amorphous HfO2 with 6.7 OH per nm², reaction Hf(NMe2)4 → HfC8H24N4(H)* (in which the surface's O-H bond parts, with what it took from the surface in brackets; Hf(NMe2)4 = tetrakis(dimethylamido)hafnium) at a full inhibitor layer of CF3C2H4SH (bound by CF3C2H4SH + OH* → C3H4SF3* + H2O; 3.3 per nm²), 1.19 nm² cell
functional: HSE06-D3(BJ)//r2SCAN+rVV10
remark: not checked against measurements; one patch of a glass that a learned potential made
reaction energy from the separated reactants to the adsorbed products: -1.29 eV

a-SiO2 in the dried state (surface concentration of free OH: 1.4/nm²) with Si sites that are strained and exposed, reaction [C6H5N]H* + Hf(NMe2)4 → [C6H5N]Hf(NMe2)3* + HNMe2 (Hf(NMe2)4 = tetrakis(dimethylamido)hafnium) at a full inhibitor layer of aniline (bound by aniline → C6H6N* + H*; 1.4 per nm²), A = 1.45 nm² per cell
functional: r2SCAN+rVV10
remark: not checked against measurements; one patch of a glass that a learned potential made; the slab has a lower form
reaction energy from the separated reactants to the adsorbed products: -1.44 eV
reaction energy from the separated reactants to the separated products: -0.59 eV

O-covered TiN(111) (1 ML O in the sites the next N layer would occupy), 1/3 of the O carrying H, reaction O-H* + Mo(C6H6)2 → O-Mo(C6H6)(C6H6·H)*, A = 0.93 nm² per cell
functional: optB88-vdW//r2SCAN+rVV10
remark: not checked against measurements; a structure isn't fully relaxed
energy of the adsorbed products relative to the separated reactants, with surface annealing: -0.04 eV